Sc2Ga4O9 (C2/m), carriers: electrons / HSE06 / electron mass in HSE06, in the lightest direction: 0.34 mₑ / electron mass in HSE06, in the heaviest direction: 0.74 mₑ / assured density-of-states mass of the electrons in HSE06: 0.41 mₑ / complexity factor of the electrons in HSE06: 1 / assured complexity factor of the electrons in HSE06: 1 / least vertical distance from the electrons' band to the next, near its edge, in HSE06: 0.62 eV
lanthanum silver sulfide (La₅AgS₈) (I4̄) / r²SCAN+rVV10 / volume: 23.4 Å³/atom
Sc2Hf3Si3 (P63/mcm) / r2SCAN / density: 7.99 g/cm³ / energy above competing phases: 37 meV/atom / cohesive energy: 5.95 eV/atom / states at Fermi level: 0.38 per eV per atom
magnesium cadmium sulfide (Mg₂CdS₃) (Fdd2) / HSE06 / calculated least direct gap: 3.57 eV / calculated band gap with spin-orbit coupling: 3.55 eV
copper aluminum hafnium nitride (CuAl₂Hf₂N₅) (R3̄m) / r2SCAN / density: 7.64 g/cm³ / cohesive energy: 6.25 eV/atom
TaWTcC₂N (Amm2), H at an interstitial site / r2SCAN / binding energy of one added H atom: -0.86 eV / volume that one added H atom takes up: 2.4 Å³ / change of the cell's net moment with one H atom added: 0.00 μB
hafnium tin carbide (Hf₅Sn₂C₄) (P3̄m1) / r2SCAN / volume: 16.3 Å³/atom
hafnium aluminum bismuth nitride (Hf₄AlBi₂N₂) (P6₃/mmc), (0001) facet / r²SCAN+rVV10 / surface energy: 0.25 J/m2
cesium yttrium fluoride (CsY₃F₁₀) (Fm3̄m) / r2SCAN / shear modulus: 46 GPa / Young's modulus: 120 GPa
bismuth dioxide (P2₁/c) / r2SCAN / energy of formation: -1.08 eV/atom
Na-Ta-Pd compound NaTaPd₆ (Pmmn) / r2SCAN / energy of formation: -0.27 eV/atom
scandium aluminum nitride (Sc₆Al₄N₃) (Cmcm) / r2SCAN / bulk modulus: 117 GPa
ZnSc₅GaAl₄O₁₆ (P2/m) / r2SCAN / density: 4.21 g/cm³ / energy above competing phases: 34 meV/atom / cohesive energy: 6.43 eV/atom
orthorhombic CaVO3 (Pnma) / r2SCAN / largest atomic moment: 0.82 μB / magnetisation: 0.22 T / size of the spin polarisation at Fermi level: 100 % / lead of parallel spins over the best other order: 12 meV per magnetic atom
strontium silver nickel fluoride (SrAg₂₄Ni₇F₄₈) (P1̄) / r²SCAN+U / density: 6.07 g/cm³ / energy above competing phases: 26 meV/atom
scandium germanide (Sc₅Ge₄) (P4₁2₁2) / r2SCAN / shear modulus: 51 GPa / Young's modulus: 129 GPa
potassium aluminum selenide (KAlSe₂) (I4/mcm) / r2SCAN / energy of formation: -1.32 eV/atom
magnesium orthosilicate (Fd3̄m), (211) facet / r²SCAN+rVV10 / surface energy: 1.99 J/m2
Zr₂ON₂ (P3̄m1) / r2SCAN / energy of formation: -2.29 eV/atom
KNiBO₃ (P2₁3), (100) facet / r²SCAN+U / surface energy: 0.57 J/m2
gadolinium scandium sulfide (GdSc₃S₆) (P6₃/m) / HSE06 / calculated band gap: 2.36 eV
V-Mn-Fe compound V₉Mn₈Fe₂ (I4/mmm) / r2SCAN / density: 6.77 g/cm³ / energy above competing phases: 1 meV/atom / cohesive energy: 4.27 eV/atom / states at Fermi level: 0.49 per eV per atom
ScTiPd2Sn2 (P-4m2), (113) surface / LDA / surface energy: 1.62 J/m2
Ca₁₄Ti₁₃H₂O₃₉ (Pm) / r²SCAN+U / net moment: 0.00 μB/atom
Ta₃Nb₂O₁₁ClF (P1), scheme: MBD-FI, parts: layers / HSE06 without dispersion (on r²SCAN+D4's structures) / exfoliation energy in HSE06 without a dispersion term: -0.7 meV/Å²
Zr₂GeO₆ (P321) / r2SCAN / bulk modulus: 199 GPa
CuBeGa₂Si₃BN₈ (Pc) / HSE06 / volume: 9.2 Å³/atom
Mg₂ZnP₃H₃ (C2) / HSE06 / net moment: 0.00 μB/atom
6H-SiC (P63mc), (11-20) surface / band alignment in G0W0 (on r²SCAN's bands) / ionisation energy by G0W0: 7.04 eV / electron affinity by G0W0 at the most stable face: 3.78 eV; vs measured: SiC (6H, P63mc): electron affinity 3.7 eV (300 K); SiC (cubic, F-43m): ionisation energy 7 eV (photoemission threshold)
LiPbCu₁₅Zn₇Sn₈S₃₂ (P1) / r²SCANh / volume: 20.3 Å³/atom
lanthanum ruthenium gallium telluride (La₄RuGaTe₂) (R3̄m) / r2SCAN / bulk modulus: 57 GPa
sodium yttrium manganese oxide (NaYMnO₄) (Pbcm) / r2SCAN / volume: 11.7 Å³/atom